An O atom (neighbours Zn at 1.95 Å (which has 5 O), Zn at 2.00 Å (4 O), In at 2.05 Å (6 O); 3.69 Å from the defect) at an O vacancy holding one H (charge -1; as H on metal; the missing O was bonded to 1 In and 2 Zn; nearest metals Zn at 1.9 Å, In at 2.2 Å, Zn at 2.4 Å, Ga at 3.0 Å and Zn at 3.5 Å) in amorphous InGaZnO4 was studied in LAK on r2SCAN geometries (remark: such values missed their lab check; a learned potential made the glass; metals trap two of the electrons, and in HSE06 such forms are almost never as stable as charge +1), where its nuclear quadrupole coupling constant C_Q of ¹⁷O equals 4.16 MHz and its EFG asymmetry parameter η equals 0.50.
Within r2SCAN+rVV10//rev-vdW-DF2, the elementary step CH2NC(CH3)NC* → CHNC(CH3)NC* + H* at the Co/Si-terminated (100) surface of CoSi (remark: not checked against measurements; the slab's lower magnetic state isn't used) is found to have an energy of reaction with all species adsorbed separately of 0.35 eV.
Within r2SCAN+rVV10 on rev-vdW-DF2 geometries, an ordered monolayer of the thiol C8H18S (R-SH → RS* + H*, R = octyl, H* on a surface anion) on unmodified AlN (10-10) surface (grafting density 4.32 molecules/nm², 2 per simulation cell) (remark: this kind of calculation missed its lab check; such changes were mostly too negative) is found to have a vacuum level shift ΔE_vac on coating, excluding band bending of -0.31 eV.
Within HSE06-D3(BJ)//r2SCAN+rVV10, the etch reaction GaF3(s) + Hacac(g) → GaF2(acac)(g) + HF(g) of bulk GaF3 [R-3c] (remark: only r2SCAN+rVV10 has a lab check's verdict) is found to have an overall energy of reaction per atom etched of 1.46 eV.
Within r²SCAN, Pd on Ti's site at the top of the slip by 1/2[1-10] on (110) in TiN [Fm-3m] (remark: not checked against measurements; a lower structure may be missing) is found to have a segregation energy at the site closest to the fault plane (negative = bound) of -1.654 eV and a minimum segregation energy among sites near the fault, negative if attractive of -1.664 eV.
The reaction O-H* + O-Si(SiCl3)Cl2* → (O)2Si(SiCl3)Cl* + HCl (later ligand exchange; following O-H* + Si2Cl6 → O-Si(SiCl3)Cl2* + HCl; the grafted Si is bonded to one O of the surface; SiCl3 = trichlorosilyl) on OH/H-terminated Si(100)-(2×1), one of each per dimer, with all OH groups on the same side of the dimer row (1.18 nm² simulation cell) was studied in ωB97M-V//r2SCAN+rVV10 with a CCSD(T) cluster correction (remark: not checked against measurements; includes a rearrangement after desorption; may be largely strain), where its ΔE_des of the gaseous product equals -0.18 eV.
O on N's site next to interstitial O in beta-Si3N4 [P63/m] (charge 0, spin 1/2, on the N site with 3 Si at a mean 1.73 Å, about Cs symmetry, nucleus: Si with 4 N at 1.71 to 1.77 Å, 2.92 Å from the atom with the most spin, mean of 2 alike) was studied in DD-PBE0 on HSE06 geometries (remark: the isotropic part lacks core polarization), where its ²⁹Si isotropic hf coupling (Axx + Ayy + Azz)/3 equals 8.43 MHz and its axial spin-dipolar term b of the ²⁹Si A-tensor (A∥ = a_iso + 2b) equals -0.81 MHz.
Within RPBE at r2SCAN's lattice, Al on Hf's site next to N on O's site in monoclinic HfO2 [P21/c] (charge +2, at a 3-fold site of O, C1 symmetry) is found to have a mean separation of the defect's nitrogen atom from 2 neighbouring oxygen atoms of 1.456 angstrom.
Within ωB97X-D3(BJ), the gas-phase ligand exchange IrCp(CO)2 + Al(CH3)3 → Ir(CH3)(CO)2 + Al(CH3)2Cp is found to have a reacting Ir-C bond length in reactant 1 of 2.24 angstrom, an Ir–C Mayer bond order in the first reactant (reacting bond) of 1.81, a q(Ir) (Hirshfeld, reactant 1) of 0.04 e, a second reactant's reacting Al–C bond length of 1.96 angstrom, a MBO(Al–C) for the reacting bond in the second reactant of 1.05 and a charge on the aluminum centre in the second reactant by Hirshfeld partitioning of 0.59 e.
The chromium interstitial (Cr_i) in α-quartz silicon dioxide (in the lowest-energy configuration along its migration path) was studied in GGA-PBEsol (remark: a rival form or path lies close; the supercell may bias an open shell's anisotropy; not checked against measurements), where its lowest principal elastic dipole moment at charge 0 (positive sign: defect expands the lattice) equals -1.0 eV, its intermediate eigenvalue of the elastic dipole tensor in charge state 0 (positive for lattice expansion) equals 1.5 eV and its maximum eigenvalue of the elastic dipole tensor Pij for q = 0 (positive = expansive) equals 14.8 eV.
Within rev-vdW-DF2, SiH2F2 adsorbed on Mo(321) (remark: some starts fell apart, so it may be short-lived) is found to have a shortest interfacial Si–Mo bond, adsorbate Si to surface Mo of 2.52 angstrom, a shortest interfacial H–Mo bond, adsorbate H to surface Mo of 1.84 angstrom, a r_max(F–Si), adsorbate-internal bonds of 1.64 angstrom and a r(Si–H) within the adsorbate of 1.74 angstrom.
atomic H adsorbed on Ir(111), with a quarter layer of O in fcc hollows (2×2) (coverage 0.98 per nm²) was studied in r2SCAN+rVV10, where its substrate deformation energy E_def,sub equals 0.03 eV, its ΔE_int of the deformed adsorbate and slab equals -2.96 eV, its nonlocal dispersion component of E_ads equals -0.04 eV, its change in vibrational zero-point energy (ZPE) due to adsorption equals 0.20 eV and its ω_max of the adsorbate (harmonic) equals 2198 cm^-1.
Within harmonic transition-state theory on optB88-vdW//rev-vdW-DF2, the reaction RuO(tmm)* → RuO* + tmm* on Ru(10-11) (tmm: trimethylenemethane) (remark: the same calculation in rev-vdW-DF2 missed its lab check on barriers; DFT didn't follow the whole path) is found to have a decadic logarithm of the forward rate coefficient in s⁻¹ at 200 °C of 6.5, a decadic logarithm of the forward rate coefficient in s⁻¹ at 300 °C of 7.7, a decadic logarithm of the forward rate coefficient in s⁻¹ at 400 °C of 8.5 and a log10 of the backward rate constant in site⁻¹ s⁻¹ at 300 °C and unit coverages of 8.4.
Within r2SCAN-D4/SMD//B3LYP-D4, HF2⁻-induced Si–N bond breaking in water at the Si(OH)-NH vertex of a Si4(NH)6 cage that represents silicon nitride and carries H at its remaining vertices (explicit solvation by 3 extra waters, 1 molar etchant, direct channel, not via an adduct) (remark: this method missed its lab check) is found to have a relative Gibbs energy of the pre-reactive complex (25 °C, separated reactants as zero) of -0.3 kJ/mol, a ΔG(separated reactants → TS, 25 °C) for concerted Si–F formation and Si–N cleavage of 27.3 kJ/mol and a G_rel of the product complex (25 °C, reference: infinitely separated reactants) of -112.1 kJ/mol.
monolayer MoS2 on a polar monolayer of CuBiP2S6 (2×2 on 1×1 cells, the polar layer strained to fit, the polar layer's dipole away from MoS2, which lies on its side without the Cu) was studied in HSE06 on r2SCAN+rVV10 geometries (remark: not checked against measurements), where its valence band maximum relative to the vacuum above (at Γ in the supercell's folded zone) equals -6.317 eV, its VBM weight on layer 1 from the bottom equals 7 %, its VBM weight on layer 2 from the bottom equals 93 %, its conduction band minimum relative to the vacuum above (at K in the supercell's folded zone) equals -4.213 eV, its share of the CBM partial charge density in layer 1 from the bottom equals 0.00 % and its share of the CBM partial charge density in layer 2 from the bottom equals 100 %.
Within r2SCAN+rVV10, the etch step (*Ge)SiCl3 → *GeCl + SiCl2(g) (SiCl2 leaving; once the site has reacted with 2 Cl2) on Si0.5Ge0.5(100)-(2×1), with one Cl on each dimer atom (at the Si that starts bonded to Cl at 2.07, Cl at 2.07, Cl at 2.08, Cl at 2.69 and Ge at 2.55 Å, whose 2.07 Å bond breaks, whose 2.55 Å bond breaks, 1.22 nm² cell) (remark: includes the strain of a crowded layer; may include the relief of strain in an etched pit; one random arrangement of the alloy; other bonds change too) is found to have a r(Ge–Cl) (newly formed bond, product) of 2.22 angstrom.
Within LAK on r2SCAN geometries, a Zn atom (with a share of the trapped electrons; neighbours O at 1.94, 2.00 and 2.16 Å; nearest metal Zn at 2.54 Å; 3.7 Å from the defect) at interstitial H (charge -1; as a hydroxyl; nearest metals Zn at 2.4 Å, Zn at 2.4 Å, Zn at 2.6 Å, Zn at 2.6 Å and Zn at 3.3 Å) in amorphous Ga-Zn-O with Ga:Zn = 1:5 (remark: such values missed their lab check; a learned potential made the glass; it may ionize in a larger cell; metals trap two of the electrons, and in HSE06 such forms are almost never as stable as charge +1; includes a lasting rearrangement of the glass) is found to have a zinc-67 quadrupolar coupling C_Q of 19.2 MHz and an EFG asymmetry parameter η of 0.86.
Within r2SCAN+rVV10, an O atom (in Cl2HHfO; bonded to H and Hf; accepting an H bond from O) of the adsorbed product of the step O-HfCl3* + H2O → O-HfCl2(OH)* + HCl (earlier: HfCl4 binds at O-H and loses Cl as HCl) on α-Al2O3 (0001) (hydroxylated, bridging OH: 15.3 nm⁻²) (adsorbed at a surface density of 0.73 × 10¹⁴ per cm²) (remark: the product may have lower forms) is found to have an internuclear distance of the oxygen-hydrogen bond of 0.96 angstrom, an internuclear distance of the oxygen-hafnium bond of 1.97 angstrom, a hydrogen-bond distance to the H of the donor O–H group of 2.00 angstrom and a vertical position with respect to the top non-H surface atom prior to adsorption of 2.4 angstrom.
Within HSE06-D3(BJ)//r2SCAN+rVV10, HfCl4 adsorbed on a full inhibitor layer of (dimethylamino)trimethylsilane (bound by SiMe3(NMe2) + H* → SiC3H9* + C2H7N; 2.7 per nm²) on a-WO3 surface (4.1 OH nm⁻²) representing the native oxide of tungsten (1.46 nm² periodic slab model) (remark: not checked against measurements; one patch of a glass that a learned potential made) is found to have an E_ads of the molecule (negative = bound) of -0.55 eV.
the reaction Ta((CH3)3CN)(N(CH3)2)* → Ta(N(CH3)2)* + (CH3)3CN* on Al-terminated Al3Ta(110) was studied in harmonic transition-state theory on optB88-vdW//rev-vdW-DF2 (remark: the same calculation in rev-vdW-DF2 missed its lab check on barriers), where its decadic logarithm of the forward rate coefficient in s⁻¹ at 200 °C equals -4.9, its decadic logarithm of the forward rate coefficient in s⁻¹ at 300 °C equals -1.8, its decadic logarithm of the forward rate coefficient in s⁻¹ at 400 °C equals 0.4 and its log10 of the backward rate constant in site⁻¹ s⁻¹ at 300 °C and unit coverages equals 6.4.
Within HSE06 + Boltzmann transport with a constant relaxation time, CaCu4Al8 [I4/mmm, tetragonal] (crystal structure from r2SCAN) (remark: the same calculation in r2SCAN missed its lab check on Hall coefficients for a constant mean free path) is found to have an ordinary Hall coefficient R0 at 295 K in a weak field parallel to a (negative for electron-like carriers) of 6.24 ×10⁻¹⁰ m³/C, an ordinary Hall coefficient R0 in the low-field limit (T = 295 K, H ∥ c, negative for electrons) of 0.827 ×10⁻¹⁰ m³/C and an orientation-averaged normal Hall coefficient at 295 K (low field, negative for n-type conduction) of 4.44 ×10⁻¹⁰ m³/C.
AlH(CH3)Cl on the Al/Ni-terminated (110) surface of NiAl was studied in rev-vdW-DF2 (remark: this method missed its lab check on binding energies), where its G_ads (harmonic), 10 Pa, 200 °C equals -0.62 eV, its G_ads (harmonic), 10 Pa, 300 °C equals -0.36 eV and its G_ads (harmonic), 10 Pa, 400 °C equals -0.10 eV.
An In atom (bonded to 5 O; 3.90 Å from the defect) at an O vacancy (charge 0; the missing O was bonded to 3 In; nearest metals In at 1.9 Å, In at 2.4 Å, In at 3.1 Å, In at 3.7 Å and In at 3.8 Å) in amorphous In2O3 was studied in r²SCAN (remark: such values missed their lab check, which had only other elements; a learned potential made the glass; the structure isn't a minimum in HSE06; it may ionize in a larger cell; includes a lasting rearrangement of the glass), where its C_Q(¹¹⁵In) equals -227 MHz and its EFG asymmetry parameter η equals 0.51.
the gas-phase reaction AlMe2(NHtBu) → AlMe2(NH2) + Me2C=CH2 was studied in ωB97M-V//PBE0-D3(BJ) (remark: not checked against measurements), where its 298 K reaction enthalpy equals 56.9 kJ/mol, its reaction Gibbs free energy at 298 K and 1 bar equals 3 kJ/mol, its reaction Gibbs free energy at 500 K and 1 bar equals -35 kJ/mol and its reaction Gibbs free energy at 700 K and 1 bar equals -72 kJ/mol.